{"formula": "Ru-Ir compound Ru2Ir", "case": "slab cut parallel to the (0001) plane, around 13 Å thick, {111} surface in the parent cubic setting", "xc": "GGA-PBEsol", "unit cell dimension a [Å]": 2.675, "mean NN distance [Å]": 2.638, "thickness d from the bottommost to the topmost atom [Å]": 10.85}
{"formula": "yttrium gallium nitride YGaN2", "sg": "No. 115", "xc": "GGA-PBEsol", "unit cell dimension a [Å]": 3.457, "unit cell dimension c [Å]": 4.833}
{"formula": "gallium aluminum oxide GaAlO3", "sg": "No. 155", "case": "N_O (site 1 of 2), site fraction 1/24", "xc": "GGA-PBEsol", "unit cell dimension a [Å]": 4.909, "unit cell dimension c [Å]": 13.23, "average nearest-neighbor distance at the 4-coordinate dopant site [Å]": 1.978, "relative change in volume per atom [%]": 0.549}
{"formula": "Mo1 S2 Se2 W1", "sg": "No. 187", "case": "Sb_S, site fraction 1/8", "xc": "PBE+D3(BJ)", "unit cell dimension a [Å]": 3.238, "unit cell dimension c [Å]": 12.44, "average nearest-neighbor distance at the 3-coordinate dopant site [Å]": 2.732, "relative change in volume per atom [%]": 1.560}